Calculations on B2 KH (-1.2% equibiaxial strain in (001)) with PBE0 yield an elastic strain energy of 0.944 meV/atom and an average in-plane stress (tensile positive) of -0.665 GPa. Calculations on hexagonal ZrMg₃ (P6̄m2, No. 187) with PBEsol yield a ρ0λ within the basal plane of 12.31 10⁻¹⁶ Ω m² and a ρ × λ parallel to the c axis of 17.24 10⁻¹⁶ Ω m². Calculations on triclinic ordered BiTe₀.₅S₁.₅ (P1, No. 1) with GW (G0W0 from HSE06) yield a computed bandgap of 1.2 eV. Calculations on trigonal SnPb₂Se₂Te (P3̄m1, No. 164) (+3% equibiaxial strain in (101̄0)) with r2SCAN (remark: without LO-TO splitting) yield a top zone-centre optical mode of 136 1/cm. Calculations on Zr3Ga5 (Pmmm) (on the lattice of Ti3Ga5) with HSE06 yield a DOS near EF (about ±0.2 eV) of 0.321 states/eV per atom. With mBEEF, we obtain for KLiBe2As2 (P-3m1) an average volume per atom of 19 Å³/atom. Calculations on rhombohedral B₇N₆Sb (R3m, No. 160) with HSE06 yield a DOS near EF (about ±0.4 eV) of 0.047 states/eV per atom. Calculations on AlHf2Ti (P4/mmm) with MACE-MPA-0 (machine-learned potential) yield an average volume per atom of 19 Å³/atom.